Computed values

Task: estimate the r²SCAN result for δ-TaON.
Answer: largest Pockels coefficient 8.82 pm/V, largest n3r 153 pm/V and largest n3r over the permittivity along the field 5.25 pm/V

Q: What does r²SCAN give for BaZn(BO3)F [P-6]?
A: The largest Pockels coefficient is 1.97 pm/V, the largest n3r is 10.0 pm/V and the largest n3r over the permittivity along the field is 1.13 pm/V.

Q: What does r²SCAN give for Lu2MoO6 [I-42m]?
A: The largest Pockels coefficient is 0.63 pm/V, the largest n3r is 5.12 pm/V and the largest n3r over the permittivity along the field is 0.57 pm/V.

Task: estimate the r2SCAN and r2SCAN+rVV10 result for CdZnSe2 [P3m1].
Answer: largest Pockels coefficient 3.90 pm/V, largest n3r 65.5 pm/V and largest n3r over the permittivity along the field 6.75 pm/V

Task: estimate the r2SCAN and r2SCAN+rVV10 result for MgZnTe2 [P-4m2].
Answer: largest Pockels coefficient 2.92 pm/V, largest n3r 45.8 pm/V and largest n3r over the permittivity along the field 5.24 pm/V

Q: What does r²SCAN give for Li7TaO6 [R3]?
A: The largest Pockels coefficient is 0.97 pm/V, the largest n3r is 5.55 pm/V and the largest n3r over the permittivity along the field is 0.49 pm/V.

Q: What does r2SCAN and r2SCAN+rVV10 give for hexagonal CdTe?
A: The largest Pockels coefficient is 6.10 pm/V, the largest n3r is 122 pm/V and the largest n3r over the permittivity along the field is 11.7 pm/V.

Q: What does r²SCAN give for GeO2 [C2]?
A: The largest Pockels coefficient is 1.53 pm/V, the largest n3r is 6.44 pm/V and the largest n3r over the permittivity along the field is 1.29 pm/V.

Task: estimate the r²SCAN result for SrAlGeH [P3m1].
Answer: largest Pockels coefficient 7.37 pm/V, largest n3r 218 pm/V and largest n3r over the permittivity along the field 12.5 pm/V

Q: What does r²SCAN give for Zn3WN4 [Pmn2_1]?
A: The largest Pockels coefficient is 1.83 pm/V, the largest n3r is 31.1 pm/V and the largest n3r over the permittivity along the field is 2.33 pm/V.

Task: estimate the r2SCAN and r2SCAN+rVV10 result for GeI2 [P63mc].
Answer: largest Pockels coefficient 1.34 pm/V, largest n3r 22.4 pm/V and largest n3r over the permittivity along the field 1.76 pm/V

Q: What does r2SCAN and r2SCAN+rVV10 give for defect chalcopyrite HgIn2Te4 [I-4]?
A: The largest Pockels coefficient is 8.78 pm/V, the largest n3r is 265 pm/V and the largest n3r over the permittivity along the field is 19.1 pm/V.

Task: estimate the r2SCAN and r2SCAN+rVV10 result for WOBr4 [I4].
Answer: largest Pockels coefficient 18.3 pm/V, largest n3r 226 pm/V and largest n3r over the permittivity along the field 27.7 pm/V

Task: estimate the r²SCAN result for MgGe(SO4)3 [R3c].
Answer: largest Pockels coefficient 0.66 pm/V, largest n3r 2.65 pm/V and largest n3r over the permittivity along the field 0.42 pm/V

Q: What does r²SCAN give for TiRhAs [F-43m]?
A: The largest Pockels coefficient is 0.62 pm/V, the largest n3r is 43.6 pm/V, the largest n3r over the permittivity along the field is 1.76 pm/V and the refractive index is 4.119.

Q: What does r²SCAN give for Ba3B6O11(OH)2 [Pc]?
A: The largest Pockels coefficient is 1.24 pm/V, the largest n3r is 5.90 pm/V and the largest n3r over the permittivity along the field is 0.71 pm/V.

Q: What does r2SCAN and r2SCAN+rVV10 give for ScInS3 [Cmc2_1]?
A: The largest Pockels coefficient is 4.01 pm/V, the largest n3r is 73.5 pm/V and the largest n3r over the permittivity along the field is 5.32 pm/V.

Task: estimate the r²SCAN result for Ba2ZnSe2F2 [P-4m2].
Answer: largest Pockels coefficient 1.75 pm/V, largest n3r 18.9 pm/V and largest n3r over the permittivity along the field 1.64 pm/V

Q: What does r2SCAN and r2SCAN+rVV10 give for ScInTe3 [Cmc2_1]?
A: The largest Pockels coefficient is 3.79 pm/V, the largest n3r is 140 pm/V and the largest n3r over the permittivity along the field is 7.97 pm/V.

Task: estimate the r²SCAN result for CdZn4Se5 [R3m].
Answer: largest Pockels coefficient 3.44 pm/V, largest n3r 57.6 pm/V and largest n3r over the permittivity along the field 5.98 pm/V

Task: estimate the r²SCAN result for Sr-hardystonite (Sr2ZnSi2O7).
Answer: largest Pockels coefficient 0.57 pm/V, largest n3r 2.72 pm/V and largest n3r over the permittivity along the field 0.31 pm/V

Q: What does r²SCAN give for Zn4Se3S [R3m]?
A: The largest Pockels coefficient is 2.65 pm/V, the largest n3r is 40.4 pm/V and the largest n3r over the permittivity along the field is 4.38 pm/V.

Task: estimate the r2SCAN and r2SCAN+rVV10 result for Mg5Te4S [I-4m2].
Answer: largest Pockels coefficient 0.89 pm/V, largest n3r 9.44 pm/V and largest n3r over the permittivity along the field 1.30 pm/V

Q: What does r²SCAN give for sulvanite-type Cu3VSe4?
A: The largest Pockels coefficient is 0.21 pm/V, the largest n3r is 4.52 pm/V, the largest n3r over the permittivity along the field is 0.56 pm/V and the refractive index is 2.78.

Task: estimate the r²SCAN result for BaSrAg2Te2F2 [P4mm].
Answer: largest Pockels coefficient 1.44 pm/V, largest n3r 21.9 pm/V and largest n3r over the permittivity along the field 1.58 pm/V

Task: estimate the r²SCAN result for SrHgO2 [R-3m].
Answer: largest Pockels coefficient 0.00 pm/V, largest n3r 0.00 pm/V and largest n3r over the permittivity along the field 0.00 pm/V

Task: estimate the r2SCAN and r2SCAN+rVV10 result for SnP2S6 [R3].
Answer: largest Pockels coefficient 3.17 pm/V, largest n3r 33.9 pm/V and largest n3r over the permittivity along the field 6.10 pm/V

Q: What does r²SCAN give for CsAs4F13 [I-4]?
A: The largest Pockels coefficient is 17.9 pm/V, the largest n3r is 60.4 pm/V and the largest n3r over the permittivity along the field is 4.71 pm/V.

Task: estimate the r2SCAN and r2SCAN+rVV10 result for MgCdZn2Te4 [I-42m].
Answer: largest Pockels coefficient 4.15 pm/V, largest n3r 75.3 pm/V and largest n3r over the permittivity along the field 7.87 pm/V

Task: estimate the r²SCAN result for SiO2 [C222_1].
Answer: largest Pockels coefficient 0.22 pm/V, largest n3r 0.68 pm/V and largest n3r over the permittivity along the field 0.18 pm/V

Task: estimate the r²SCAN result for SrCa3Sn4O12 [Pm].
Answer: largest Pockels coefficient 0.29 pm/V, largest n3r 2.27 pm/V and largest n3r over the permittivity along the field 0.16 pm/V

Task: estimate the r²SCAN result for Bi6ZrO8(PO4)2 [C2].
Answer: largest Pockels coefficient 3.78 pm/V, largest n3r 40.1 pm/V and largest n3r over the permittivity along the field 1.25 pm/V